When Sn-site Y in rutile SnO2 (space group P4_2/mnm) (charge 0, spin 1/2, about Cs symmetry, nucleus: Sn with 6 O at 2.03 to 2.08 Å, 4.96 Å from the atom with the most spin, mean of 2 alike) is calculated with HSE06 hybrid DFT, the net spin on the atom (in its Voronoi cell) is 0.000 electrons.